## SiGeS4 in I-4, 1 + 1 superlattice
WC results
electron band mass: 0.77 m0

## CsKCAs2 in Cm, #8, 3 + 3 superlattice
LDA results
remark: doubtful
electron band mass: 1.22 m0

## CaMgZn2O2S2 in P3m1, #156, 1 + 1 superlattice
r2SCAN results
electron band mass: 0.30 m0

## Mg2Zn2S2SeTe in Pm, 2 + 2 superlattice
PBEsol results
electron band mass: 0.18 m0